With DFT-PBE, we obtain for CsTl3Pb4Br12 [Pm, #6] a mean nearest-neighbour (NN) distance of cesium for a coordination number of 9 of 3.853 angstrom and a mean nearest-neighbour (NN) distance of thallium for a coordination number of 9 of 3.737 angstrom.